Calculated properties

* the gas-phase reaction RuO4 → RuO2 + O2: r2SCAN+rVV10//PBE0-D3(BJ) (remark: not checked against measurements) reaction enthalpy at 298 K 405.6 kJ/mol
* gas-phase formation of ZrF3I and HF from ZrF4 and HI by protonolysis: PW6B95-D3(BJ)//ωB97X-D3(BJ) (remark: the same calculation in ωB97M-V missed its lab check on transition metals' reaction enthalpies) reaction enthalpy at 298 K 36.6 kJ/mol
* the gas-phase reaction AlMe2(OiPr) → AlHMe2 + Me2CO: PBE0-D3(BJ) (remark: not checked against measurements) reaction enthalpy at 298 K 189.8 kJ/mol, reaction entropy at 298 K and 1 bar 172 J/(mol K)
* the gas-phase reaction WCl4 → WCl3 + Cl: r2SCAN-D4//PBE0-D3(BJ) reaction enthalpy at 298 K 385.8 kJ/mol